| Compound | Case | Functional | Upward displacement of the TiO after 93.9 fs [Å] | Upward displacement of the TiO after 127.59 fs [Å] | Upward displacement of the TiO after 172.5 fs [Å] |
|---|---|---|---|---|---|
| TiN(100) after 8.4 per nm² N-to-2 O replacements on the bare surface | recoil ejection of TiO from the surface, kick along the outward normal to the group TiO as a whole with ligands that it shared with its neighbours, which has 3 Ti-O and 1 O-Ti bonds to the surface and whose Ti lies 0.61 Å below the highest atom, 0.71 nm² cell at 0 K, one trajectory after a recoil of 13.89 eV | r²SCAN molecular dynamics | 3.52 | 4.02 | 4.52 |